DFT results

V_O + H near the interface of a-La2O3 on a-SiO2 (2.4 Å into the a-La2O3 from interface 1) was studied in HISS (remark: one site in one model; a lower structure may be missing; the passivant doesn't stay bonded at the defect; an unsure charge correction; its depth differs with its charge; not checked against measurements), where its energy change on passivation, atoms exchanged with H2 molecules, Fermi level at midgap of amorphous La2O3 (negative if exothermic) equals -1.50 eV.

the reaction MoHCp2* → MoH(Cp)* + (Cp)* on Si-terminated Mo5Si3(110) was studied in rev-vdW-DF2 (remark: the barrier may be far too high, as the path may not begin at the reactant's lowest pose), where its Mo-C bond length in the transition state (breaking bond) equals 2.89 Å, its imaginary frequency of the transition state (magnitude, rigid slab) equals 121 cm^-1, its Bader charge on the adsorbate in the transition state (net) equals -0.81 e and its ΔE_ZPE‡ for the forward reaction equals -0.02 eV.